DFT (PBEsol) run on wurtzite GaN (P63mc), Sb on Ga's site, charge +1, 1 unpaired electron finished: on-site force constant of Sb (softest direction) = 20.8 eV/Å², on-site force constant of Sb (intermediate direction) = 21.5 eV/Å², on-site force constant of Sb (stiffest direction) = 21.5 eV/Å²